[r2SCAN+SOC] TlLiGeF6 [P312, #149]: hole effective mass m_h* harmonically averaged over directions = 1.282 mₑ
[DFT (PBEsol)] NbLa2LiO6 [P21/c, #14] (remark: doubtful): hole effective mass m_h* harmonically averaged over directions = 2.357 mₑ
[DFT (PBEsol)] Be4Li4AsP3 [Imm2, #44]: hole effective mass m_h* harmonically averaged over directions = 0.422 mₑ, G_H = 43.93 GPa, VRH Young's modulus = 104.5 GPa, Poisson's ratio (Voigt–Reuss–Hill average) = 0.190, longitudinal sound velocity v_l (polycrystalline) = 7.070 km/s
[r2SCAN meta-GGA] Zn3SeTeS [Cc, #9] (remark: doubtful): hole effective mass m_h* harmonically averaged over directions = 0.302 mₑ
[DFT (PBEsol)] La3O4At [P4/mmm] (remark: doubtful): hole effective mass m_h* harmonically averaged over directions = 2.303 mₑ
[DFT (PBEsol)] Na2AgF3 [Immm]: hole effective mass m_h* harmonically averaged over directions = 1.968 mₑ, G_H = 19.61 GPa, VRH Young's modulus = 52.56 GPa, Poisson's ratio (Voigt–Reuss–Hill average) = 0.340, longitudinal sound velocity v_l (polycrystalline) = 4.289 km/s
[rVV10] SnHfS4 [C2/c, #15]: hole effective mass m_h* harmonically averaged over directions = 0.582 mₑ, G_H = 19.89 GPa, VRH Young's modulus = 50.33 GPa, Poisson's ratio (Voigt–Reuss–Hill average) = 0.265
[DFT (PBEsol)] PbHfGe2O8 [P2/m, #10]: hole effective mass m_h* harmonically averaged over directions = 1.587 mₑ, G_H = 89.17 GPa, VRH Young's modulus = 232.6 GPa, Poisson's ratio (Voigt–Reuss–Hill average) = 0.304, longitudinal sound velocity v_l (polycrystalline) = 6.279 km/s
[optB88-vdW] GaTaOCl4 [C2, #5]: hole effective mass m_h* harmonically averaged over directions = 0.738 mₑ
[r2SCAN meta-GGA] Au2MgSe4 [I41/a, #88]: hole effective mass m_h* harmonically averaged over directions = 0.814 mₑ
[DFT (PBEsol)] Al3NP2 [Imm2, #44] (remark: doubtful: the gap is so narrow that the bands may be inverted): hole effective mass m_h* harmonically averaged over directions = 0.497 mₑ
[DFT (PBEsol)] Ca3BaSe4 [P4/mmm, #123]: hole effective mass m_h* harmonically averaged over directions = 0.391 mₑ, G_H = 29.14 GPa, VRH Young's modulus = 72.55 GPa, C11 = 83.05 GPa, C12 = 41.38 GPa